DFT results

Hf₂(CN₂)N₂ (space group P3̄m1); r²SCAN; aa component of the lattice thermal conductivity tensor at room temperature (BTE with r2SCAN force constants): 3.79 W/m-K; b-axis κ_l at room temperature obtained by solving the BTE with the r²SCAN functional: 3.79 W/m-K; phonon thermal conductivity along the c axis at room temperature from r2SCAN Boltzmann transport calculations: 3.21 W/m-K; mean free path above which phonons carry half of the heat at room temperature (Boltzmann transport, r²SCAN): 9.8 nm; Tr(κ_L)/3 of the isotopically pure material at room temperature (BTE, r2SCAN functional): 3.60 W/m-K; r2SCAN BTE 4ph share of heat-carrying phonon scattering at room temperature: 22.2 %